DFT results

We ran ωB97M-V//ωB97X-D3(BJ) on gaseous ZrCp (name: (cyclopentadienyl)zirconium) (remark: a ground state's spin is unsure) and found that its Zr 4d weight in the hole orbital created by vertical ionization is 88 %, its C 2p weight in the hole orbital created by vertical ionization is 9 % and its RMS radius of the vertically ionized orbital is 1.6 angstrom.